Computed values

* free pair of neutral potassium and xenon atoms, lowest electronic state obtained, classical binary collision, repulsive part of the potential only, energy in the centre-of-mass frame: scalar-relativistic MP2 (remark: not checked against measurements) transport cross-section σtr at E = 100 eV 5.38 Å², transport cross-section σtr at E = 300 eV 3.06 Å², transport cross-section σtr at E = 1000 eV 1.48 Å², transport cross-section σtr at E = 3000 eV 0.719 Å²
* HfSiO4 (space group I41/amd), P on Si's site, charge -2, spin 1/2, about C1 symmetry, nucleus: O with 1 Si at 1.66 Å and 2 Hf at 2.06 to 2.30 Å, 2.88 Å from the atom with the most spin: DD-PBE0 on HSE06 geometries (remark: this charge is never the stable one) isotropic ¹⁷O hyperfine constant A_iso -13.7 MHz, ¹⁷O dipolar hyperfine coupling T (A∥ = a_iso + 2T) -2.02 MHz, CQ(¹⁷O) 3.24 MHz, net unpaired spin inside the atomic Voronoi polyhedron 0.016 electrons
* In on Si's site with added H near the interface of HfO2/SiO2 on Si0.75Ge0.25(001) strained to Si, Si0.75Ge0.25 side, 3.0 Å from interface 1, i.e. the upper (001) face of Si0.75Ge0.25 meeting SiO2: HSE06 (remark: one site in one model) net spin moment of the cell at charge 0 0.00 Bohr magnetons
* gas-phase dissociation ZnH(SiMe3) → Zn(SiMe3) + H: PBE0-D3(BJ)//ωB97X-D3(BJ) (remark: not checked against measurements) bond strength (BDE, 0 K) 3.02 eV
* threefold-coordinated Si atom bonded to two Si and one O, close to the SiO2/Si(001) interface, 1.2 Å into the Si from interface 1, total charge 0, reaction: Si• + H2O → Si-OH + H: r2SCAN + transition-state theory with a kT/h prefactor (remark: one path at one site in one model; the released atom ends up bonded, not free; an end point may not be fully relaxed; more than one step, with one saddle converged; not checked against measurements) log10(k_rev/s⁻¹) with zero-point energy correction at 125 °C -2.2, log10(k_rev/s⁻¹) with zero-point energy correction at 400 °C 4.2
* hydroxylated α-Al2O3(0001) with 15.3 bridging OH/nm², reaction O-H* + Hf(NEt2)4 → O-Hf(NEt2)3* + HNEt2 (first ligand exchange), in-plane supercell area 1.37 nm²: r2SCAN+rVV10 TS distance between the H and N atoms that become bonded 1.22 Å, TS distance between the Hf and O atoms that become bonded 2.25 Å, d(O–H) at the TS (bond cleaved) 1.33 Å, d(Hf–N) at the TS (bond cleaved) 2.28 Å, lower bound on the TS imaginary frequency 524 1/cm
* Mo on Pd's site in amorphous Pd80Si20, mean over sites: r2SCAN (remark: this method missed its lab check; a learned potential made the glass; only 1 site gave a value; sites were chosen for an easy hop of the host's atom) activation energy offset from palladium self-diffusion by vacancy hopping (migration energy difference minus vacancy binding energy) 0.02 eV
* SiOCH model surface of methylated a-SiO2 (2.8 Si-CH3/nm², 1.4 OH/nm²), reaction EtSH → SEt* + H* (by S-H scission, opening one of the surface's Si-O bonds; EtSH = ethanethiol), surface cell area 1.45 nm², p = 10 Pa: transition-state theory on rev-vdW-DF2//r2SCAN+rVV10 (remark: this method missed its lab check on sticking probabilities; one patch of a glass that a learned potential made; the product can fall back, so it assumes a further step that takes 1 s; the slab may have a lower form) log10 of the net rate per site in s⁻¹ at 150 °C, ignoring competing reactions -13.4, log10 of the net rate per site in s⁻¹ at 250 °C, ignoring competing reactions -13.5, log10 of the net rate per site in s⁻¹ at 350 °C, ignoring competing reactions -13.5, log10 of the net rate per site in s⁻¹ at 450 °C, ignoring competing reactions -13.4